First-principles data

r2SCAN+rVV10 run on C10H6Cl4CuI2N2 (No. 12) finished: electrons per atom (filled shells, Cu 3d) = 9.3, band centre from the valence band top (filled shells, Cu 3d) = -2.04 eV, electrons per atom (filled shells, C 2p) = 2.7, band centre from the valence band top (filled shells, C 2p) = -5.34 eV, electrons per atom (filled shells, N 2p) = 3.4, band centre from the valence band top (filled shells, N 2p) = -5.05 eV
r2SCAN run on Pt2CuB (No. 63) finished: permittivity at 633 nm (ε1) = 6.9, permittivity at 633 nm (ε2) = 26